Computed values

With r²SCAN, we obtain for Th2Pd2In (P4/mbm) a V/N of 24 Å³ per atom.
Calculations on NaHfRuH6 (I-4) with r²SCAN yield a V/N of 8 Å³ per atom.
With r²SCAN, we obtain for KLaSiS4 (P21) a net spin moment of 0.0 μB/atom.
With r2SCAN+rVV10, we obtain for AuCrS2 (R-3m) a maximum eigenvalue of the hole effective-mass tensor of 0.82 m_0, a VB1–VB2 splitting at the VBM of 0.00 eV, a minimum energy separation to the next conduction band for states near the CBM of 0.56 eV and a smallest energy separation to the next band among states near the valence band maximum of 0.00 eV.